amorphous TiO2 surface with an OH density of 4.1 nm⁻², HfCl4 adsorbed on a full inhibitor layer of bis(dimethylamino)dimethylsilane (bound by SiMe2(NMe2)2 + H* → SiC4H12N* + C2H7N; 2.0 per nm²), surface cell area 1.46 nm² by r2SCAN+rVV10 (remark: one patch of a glass that a learned potential made) → closest Cl···Ti contact, Cl of the molecule to Ti of the surface 2.65 Å, closest Hf···O contact, Hf of the molecule to O of the surface 2.19 Å, z-position of the precursor Hf relative to the top heavy atom of the undisturbed layer -2.7 Å, net Bader charge of the adsorbed molecule -0.04 e
bare C54-TiSi2(001), HfCl4 adsorbed on a full inhibitor layer of (dimethylamino)trimethylsilane (bound by SiMe3(NMe2) → SiC3H9* + C2H6N*; 1.3 per nm²), less one molecule per cell,, 1.57 nm² cell by r2SCAN+rVV10 (remark: the slab has a lower form) → closest Cl···Ti contact, Cl of the molecule to Ti of the surface 2.43 Å, closest Hf···Si contact, Hf of the molecule to Si of the surface 2.61 Å, z-position of the precursor Hf relative to the top heavy atom of the undisturbed layer -1.1 Å, net Bader charge of the adsorbed molecule -0.87 e
clean TiC(100) surface, HfCl4 adsorbed on a full inhibitor layer of butanethiol (bound by BuSH → C4H9S* + H*; 2.5 per nm²), less one molecule per cell,, surface cell area 1.21 nm² by r2SCAN+rVV10 → closest Cl···Ti contact, Cl of the molecule to Ti of the surface 2.72 Å, closest Hf···C contact, Hf of the molecule to C of the surface 2.08 Å, z-position of the precursor Hf relative to the top heavy atom of the undisturbed layer -1.9 Å, net Bader charge of the adsorbed molecule -0.54 e
clean TiN(100) surface, MoCl5 adsorbed on a full inhibitor layer of trichloro(propyl)silane (bound by Si(nPr)Cl3 → SiC3H7Cl2* + Cl*; 1.7 per nm²), less one molecule per cell,, surface cell area 1.78 nm² by r2SCAN+rVV10 (remark: its electronic state is in doubt) → closest Cl···Ti contact, Cl of the molecule to Ti of the surface 2.40 Å, z-position of the precursor Mo relative to the top heavy atom of the undisturbed layer -3.4 Å, net Bader charge of the adsorbed molecule -1.33 e